First-principles data

Y5Bi4S(001) (I4/m, no. 87), 6.1 Å thick film | r2SCAN+SOC (remark: doubtful) | density of states within about 0.2 eV of the Fermi level 0.362 states/eV per atom
Ni8Au (I4/mmm, no. 139) | HSE (remark: doubtful: the cell isn't fully relaxed) | density of states within about 0.4 eV of the Fermi level 0.313 states/eV per atom | spin polarisation near the Fermi level -35.62 % | largest spin moment on one atom 0.948 μB
Zr4N4AtI3 (Fmm2) | PET-MAD-S 1.6+D3(BJ) (machine-learned potential) | shear modulus (Hill average) 25.57 GPa | Young's modulus (Hill average) 62.47 GPa | highest zone-centre vibration of the computed cell 712.4 cm⁻¹ | energy of mixing from ZrNAt and ZrNI in the Pmmn structure 5.374 meV/atom | Poisson's ratio (Hill average) 0.222
gamma-silicon nitride (Fd-3m, no. 227), Nb substituting for Si (6-fold site), with 16.7% niobium | sX-LDA (remark: doubtful: a hybrid seldom loses a moment, so this one has probably kept a false state from its start) | calculated widest gap near the Fermi level 1.353 eV | calculated gap between filled and empty levels 0.000 eV | net spin moment of the cell 0.111 μB | largest spin moment on one atom 0.088 μB; vs observed: undoped Si3N4 (c (cubic), Fd-3m): band gap 4.8 eV
HgZn3Te4 (Pmn2_1, no. 31), Bi substituting for Te (site 1 of 3), 1-in-16 replacement | r²SCAN | calculated widest gap near the Fermi level 0.952 eV | calculated gap between filled and empty levels 0.000 eV
Rb2TeN2 (C2/c, no. 15), neutral Te vacancy, pure-element reservoirs, 30-atom supercell | HSE (remark: doubtful: it includes the strain energy of another functional's geometry) | formation energy 3.97 eV
tetragonal BaTiO3 (P4mm), Sr substituting for Ba, 1 in 8 | r2SCAN+rVV10 | substitution energy -0.12 eV
SrAuSbTe3(010) (P2_1/m, no. 11), 6.6 Å thick film | HSE | surface energy 0.33 J/m2
Li2ScInTe4 (Fdd2, no. 43) | GGA-PBEsol | formation energy -0.83 eV/atom
Ba2MgAu6Si (R-3m), (10-10) surface, 7.8 Å film | HSE | work function 3.50 eV
VMo2CrN4(11-20) (P-6m2, no. 187), 4.1 Å thick film | PBEsol+DMFT | largest lasting moment of a d shell in the paramagnet 0.723 μB | largest instantaneous moment of a d shell 2.059 μB | mass enhancement of the quasiparticles 1.424
HfSn4S9Se (Cm, no. 8), sheet, 2 monolayers | r2SCAN+D3(BJ) | ionization energy 6.51 eV